First-principles data

IrV8 (I4/mmm, tetragonal)
functional: r²SCAN
lattice constant a: 8.952 Å
unit-cell parameter c: 2.972 Å
ρ: 8.363 g/cm^3
mean distance to the closest neighbouring atom: 2.558 Å
minimum atomic pair distance r_min: 2.533 Å

MgSc2Al9 (P4/mmm)
functional: r²SCAN
lattice constant a: 4.086 Å
unit-cell parameter c: 12.31 Å